SrIrIn$_6$ [Pmma, no. 51] | r2SCAN | calculated bandgap energy 0.00 eV